DD-RSH-CAM predicts that a Pd_i center in Al2SbAs (P-4m2) (ordered phase of the alloy) (remark: a lower state may be missing; spin-orbit coupling matters here, and is left out; less sure for a partly filled d or f shell; this method missed its lab check) has an ε(+/0) − Ev of 0.30 eV and an Ec − ε(+/0) of 1.12 eV.
PBEsol ΔSCF on r2SCAN+rVV10 geometries predicts that a surface Zr atom (bonded to 6 O, and to O of the adsorbate; 1.3 Å below the adsorbate-free surface's top heavy atom; one of 3 alike) beside intact adsorbed Si(OEt)4 on ZrO2(-111) (monoclinic, clean surface) (coverage 0.75 × 10¹⁴ cm⁻²) (remark: its lab check passed, but had no case like this; less sure for a transition metal in a compound) has a Zr 3d5/2 core-level shift with respect to the substrate line of 0.14 eV.
DD-r2SCAN gives a Pd_Ti center in rutile (TiO2) (spin-polarized, total moment 0 μB at charge state 0 and 1 μB at charge state -1) (remark: depends on the cell's size) a ΔQ (0/-1) of 1.58 amu^½ Å and a max. atomic displacement, 0/-1 of 0.13 Å.
r²SCAN predicts that a Zn atom (bonded to 3 O; to 4 O without the defect; 2.53 Å from the defect) at an O vacancy with one H 2.8 Å away (charge -1; as H on metal; the missing O was bonded to 2 Ga and 2 Zn; the metals nearest to the vacant site are Ga at 1.5 Å, Ga at 1.6 Å, Zn at 2.5 Å, Zn at 2.8 Å and Ga at 3.6 Å) in reduced-density amorphous InGaZnO4 (ρ = 5.24 g cm⁻³) (remark: such values missed their lab check; a learned potential made the glass; metals trap two of the electrons, and in HSE06 such forms are almost never as stable as charge +1) has a ⁶⁷Zn NQCC (C_Q) of 53.4 MHz and a ηQ of 0.46.
RPBE at r2SCAN's lattice gives B on Al's site next to a vacancy of N in wurtzite AlN (P63mc) (charge +1, Cs symmetry) an interatomic distance d_B–N from the defect B, averaged over 3 adjacent N atoms of 1.532 Å.
PBEsol predicts that the band of the Ge-C stretch of CH3 bonded to Ge (one mode per cell) at the reacting site after the step SiH3CH3(g) → SiH3* + CH3* (at the two atoms of one dimer (bare Ge and bare Ge)) on Si(001)-(2×1) surface terminated with hydrogen except at the reaction site (simulation cell of 2.4 nm²) (remark: the product may have lower forms) has a harmonic vibrational wavenumber ν̃ of 562 1/cm.
r²SCAN predicts that interstitial Mn in InAl7N8 (Cm) (an ordered alloy) (remark: this charge state isn't settled) has a Bader charge of the Mn atom in charge state +3 of 1.38 e.
HSE06 predicts that a Cu_Si center in 3C-SiC (spin-polarized, total moment 2 μB at charge state -1 and 1 μB at charge state -2) (remark: the spin is unsure) has an ε(-/2-) − Ev of 1.93 eV and an Ec − ε(-/2-) of 0.29 eV.
RPBE//rev-vdW-DF2 gives the surface reaction SiBr2CH3_ads → SiBrCH3_ads + Br_ads on single-crystal W(110) (remark: further bonds break past the saddle; the top lies below the separated reactants or products) an activation energy from the adsorbed reactant of 0.03 eV.
r²SCAN predicts that an O atom (bonded to 1 In and 2 Ga; 3.38 Å from the defect) at interstitial H (charge +1; as a hydroxyl; nearest metals Ga at 2.3 Å, Ga at 2.6 Å, In at 2.6 Å, In at 3.0 Å and Ga at 3.0 Å) in amorphous In-Ga-Zn oxide (In:Ga:Zn = 2:3:1) (remark: not checked against measurements; a learned potential made the glass; without the cell's charged background, about 0.2 eV higher per unit of positive charge; with the core hole its sign may differ) has an O 1s BE shift (initial state only) vs. mean O BE of the defect-free film of -0.46 eV and an initial-state O 1s core-level binding energy shift relative to the same atom in the defect-free structure of 0.12 eV.
HSE06 predicts that the Nb_Hf–O_i pair in m-HfO2 (charge 0, spin 1/2, about C1 symmetry, nucleus: O with 3 Hf at 2.05 to 2.10 Å, 4.4 Å from the atom with the most spin) (remark: this charge is never the stable one) has a ¹⁷O isotropic hyperfine coupling constant of -5.10 MHz, an anisotropic ¹⁷O hyperfine coupling constant b (A∥ = a + 2b) of -2.94 MHz, a Voronoi atomic spin population ρ of 0.016 electrons, a PAW-sphere s spin population of the atom of 0.001 electrons and a p-orbital spin population in the atom's PAW sphere of 0.014 electrons.
r2SCAN+rVV10 gives the etch step (*N)2(*NH)Si(NH2) + HF(g) + H2O(g) → (*N)(*NH)SiF(NH2) + *NH + H2O(g) (HF breaking the Si-N back bond (to *N), with H2O as the proton's relay) on non-crystalline Si3N4 with surface concentrations [NH2] = 4.3 nm⁻² and [NH] = 4.3 nm⁻² (at the Si atom initially coordinated to four N atoms at 1.71, 1.71, 1.81 and 1.85 Å, breaking the 1.81 Å bond, 1.16 nm² supercell) (remark: not checked against measurements; one patch of a glass that a learned potential made; one site of one small amorphous model; the surface is metastable, as it has a lower form) a coadsorption energy E_coads of both reactant molecules (negative = bound) of -1.74 eV and a ΔEr for the most favorable site identified (isolated reactants → isolated products) of -2.28 eV.
HSE06-D3//r2SCAN+rVV10 gives SiMe3Cl adsorbed on bare tetragonal SrTiO3(001), TiO2-ended (coverage 0.83 per nm², reacted: split into SiC3H9 (on O and Ti) and Cl (on Ti), 1 Si-Cl bond opened) (remark: not checked against measurements; the real surface's reconstruction is left out; other products may be lower) a reactive adsorption energy from the gas (negative if exothermic) of -2.39 eV.
r²SCAN gives a Ga dangling bond (backed by three N) with added SH near the interface of SiO2 on the polar faces of GaN (0.6 Å into the GaN from interface 1, the Ga face, (0001), of GaN against SiO2) (remark: one site in one model; the passivant also bonds to other atoms; its depth differs with its charge; this method missed its lab check) a S-H bond length, charge state 0 of 1.345 Å, a harmonic wavenumber of the S-H stretching vibration for charge state 0 of 2649 1/cm, a S-H stretch wavenumber with anharmonic correction, charge 0 of 2550 1/cm, a harmonic ν(S-D) at q = 0 of 1902 1/cm and an anharmonic S-D LVM wavenumber, q = 0 of 1851 1/cm.
DD-PBE0 on HSE06 geometries gives the Li_Mg–Na_Mg pair in MgO (charge 0, spin 1, about C2v symmetry, nucleus: Mg with 6 O at 2.03 to 2.13 Å, 2.03 Å from the atom with the most spin, mean of 2 alike) (remark: HSE06, which gave the structure, may spread the hole too far; the isotropic part lacks core polarization) a ²⁵Mg Fermi contact term a_iso of 1.88 MHz and an axial component b of the ²⁵Mg hyperfine tensor (A∥ = A_iso + 2b) of -0.24 MHz.
HSE06 on r2SCAN+rVV10 geometries gives Y/Mo co-doped tetragonal Hf0.5Zr0.5O2 (P42/nmc) with 12.5% Y and 6.25% Mo on the cation sites (σ = 0, single SQS configuration, Hf13Zr13Y4Mo2O64) (remark: not checked against measurements; the tetragonal cell is distorted, and is tetragonal only on average) an energy of the highest filled state with respect to the polar Pca2_1 phase's, with the anions as the alignment reference of -0.10 eV and a conduction-band-minimum shift from the polar Pca21 phase's value, anion-aligned of 0.45 eV.
r²SCAN predicts that an O atom (bonded to 2 In and 1 Ga; 3.21 Å from the defect) at an O vacancy holding one H (charge -1; as H on metal; the missing O was bonded to 1 In and 2 Ga; nearest metals In at 1.8 Å, Ga at 2.0 Å, Ga at 2.2 Å, Ga at 3.3 Å and Ga at 3.5 Å) in amorphous oxide of In and Ga in the atomic ratio 1:5 (remark: not checked against measurements; a learned potential made the glass; metals trap two of the electrons, and in HSE06 such forms are almost never as stable as charge +1; without the cell's charged background, about 0.2 eV higher per unit of positive charge; with the core hole its sign may differ) has an O 1s BE shift (initial state only) vs. mean O BE of the defect-free film of -0.59 eV and an initial-state O 1s core-level binding energy shift relative to the same atom in the defect-free structure of -0.14 eV.
HSE06 predicts that a vacant Si site near the interface between a SiO2 overlayer and Si0.75Ge0.25(110) constrained to the in-plane lattice of Si (2.9 Å deep in Si0.75Ge0.25 from interface 1, site coordinated by 2 Ge and 2 Si) (remark: one site in one model; includes a wider rearrangement of the stack; the carrier is trapped on other atoms nearby; its rebonding leaves an atom further out short of a bond; not converged with the cell's size; this method missed its lab check) has a defect effective U parameter centered on charge state 0 of 0.99 eV and a defect effective U parameter centered on charge state -1 of -0.08 eV.
ωB97M-V/SMD//B3LYP-D4 predicts that aqueous-phase scission of the scandium–oxygen bond in ScCl2(H2O)-OSc(OH)2(H2O) (a molecular model for Sc2O3) by the HF2⁻ ion (extra explicit H2O: 3, etchant: 1 mol/L, path: alternative to lowest found, mechanism: metal binds incoming group first) (remark: this method missed its lab check; the metal has fewer neighbors than in many solids, so may react far more easily than its film; the metal may hold too few waters; ωB97M-V's barriers on metals are below measured ones; forms with a further bridge, which can be much lower, were left out) has a Gibbs energy of activation at 25 °C taken as the largest increase from the reactants or any preceding minimum of 56.1 kJ/mol.
rev-vdW-DF2 predicts that dissociation of adsorbed SiH2I2 into adsorbed SiH2I and adsorbed I on Si-terminated MnP-type RhSi(011) (axes b < a < c) precovered with 12.6 Si atoms/nm² (A = 1.58 nm²) (remark: this method missed its lab check on clean surfaces' barriers; the search may have missed a lower arrangement of the layer) has an activation energy from the adsorbed reactant of 0.24 eV, a reverse activation barrier from the separately adsorbed products of 1.23 eV and an apparent activation energy relative to the gas-phase reactant of -0.40 eV.
r²SCAN gives N diffusion along the coincidence interface of Ru(0001) with Ti(0001) (commensurate 16:13 supercell, rotated 13.9°, with Ti strained 2.2%/2.2%) (remark: this method missed its lab check; an idealized interface; the defect probably lies lower away from the interface) an energy of N in the interstitial position above its ground-state configuration there of 0.00 eV.
PBE0-D3(BJ)/SMD//B3LYP-D4 predicts that Si–O bond cleavage in SiF3-OGa(OH)2(H2O) (gallium silicate cluster model) by H3PO4 in aqueous solution (3 additional explicit water molecules, 1 M etchant, associative mechanism) (remark: this method missed its lab check; includes the metal's uptake of water; the metal may hold too few waters; forms with a further bridge, which can be much lower, were left out) has a G(INT3, adduct) − G(separated reactants) at 25 °C of -10.7 kJ/mol, a Gibbs free energy of the fourth intermediate (adduct) relative to the separated reactants at 25 °C of -1.1 kJ/mol, a ΔG(TS5, Si-O breaking) at 25 °C relative to separated reactants of 14.9 kJ/mol and a Gibbs free energy of the product complex relative to the separated reactants at 25 °C of -1.2 kJ/mol.
LAK ΔSCF on r2SCAN geometries gives an O atom (neighbours Ga at 1.86 Å (which has 4 O), Ga at 1.88 Å (5 O), Ga at 1.95 Å (5 O)) in Ga2O3 (amorphous) (no defects, quench #6) (remark: not checked against measurements; a learned potential made the glass) an oxygen 1s core-level binding energy minus its mean value in the film without defects of 0.31 eV.
r²SCAN gives ZrO2 (polar orthorhombic, Pca2_1) with Sc on 6.25% of cation sites and O-site vacancies of which 1.56% of O sites are compensating and 3.12% uncompensated (stress-free, single Zr30Sc2O61 special quasirandom structure, collective polarization reversal through the nonpolar tetragonal intermediate) (remark: not checked against measurements) a relative energy of the reversed state (initial state = 0, dopants not redistributed) of 10.2 meV per formula unit and a switched charge density along c divided by two (Ps) of 47.0 μC/cm2.